Computed values

Compound	System	Theory	Remark	Binding energy of occupied level 14 (counted from the highest, with levels of like energy grouped) [eV]	Binding energy of occupied level 15 (counted from the highest, with levels of like energy grouped) [eV]	Binding energy of occupied level 16 (counted from the highest, with levels of like energy grouped) [eV]	Binding energy of occupied level 17 (counted from the highest, with levels of like energy grouped) [eV]
gaseous SiMe(NC4H8)	name: methyl(pyrrolidino)silicon	G0W0@ωB97X-D3(BJ)//ωB97X-D3(BJ)	not checked against measurements	22.1	23.5	24.3	28.1